Computed values

orthorhombic MgB4 [Pnma]; r2SCAN meta-GGA; r2SCAN-calculated ε_inf 10.52
GdAgSe2 [R-3m]; r2SCAN meta-GGA; shear modulus 17 GPa; elastic modulus 46 GPa
triclinic NiHg7As8P8 [P1]; r²SCAN+rVV10; volume per atom 24.8 A^3/atom
monoclinic BaSn2Br6 [P2_1/c]; HSE06+D3; formation energy per atom -1.39 eV atom⁻¹
cubic Ni2CuIn [Fm-3m], (110) facet, NSP calculation; r2SCAN meta-GGA; work function Φ 4.64 eV
TiNb2C [Cmmm]; r²SCAN+rVV10; formation energy per atom -0.37 eV atom⁻¹
rhombohedral Sc3Pd4 [R-3]; r2SCAN meta-GGA; volume per atom 17.4 A^3/atom
rhombohedral HfNi6Si4 [R-3m], (02-21) facet; r2SCAN meta-GGA; work function Φ 4.66 eV